Simulation summary

| Crystal | Symmetry | System | Method | Result |
|---|---|---|---|---|
| Zr2IrCo | R-3m | +2.25% shear, axes [110] and [001] | DFT-PBEsol | average distance from each atom to its closest neighbor 2.757 Å; minimum first-shell coordination distance d_min of Co 2.754 Å; maximum distance from Co to its first-shell neighbors 2.819 Å |
| Rb2SnPbAsBi | P3m1 | ordered, space group P3m1, 0% unlike pairs | PET-OMat-S (machine-learned potential) | cell volume per atom 40 Å^3/atom |